CaThB8 (space group Cmmm, orthorhombic) was studied in DFT (r2SCAN), where its calcium 3d density of states at the Fermi energy per eV per calcium atom equals 0.20, its thorium 6d density of states at the Fermi energy per eV per thorium atom equals 0.32, its thorium 5f density of states at the Fermi energy per eV per thorium atom equals 0.23 and its boron 2p density of states at the Fermi energy per eV per boron atom equals 0.095.

Within r²SCAN+rVV10, RbIrH2Cl8 (space group P-1, triclinic) is found to have a calculated direct band gap of 0.25 eV and a calculated band gap with SOC of 0.33 eV.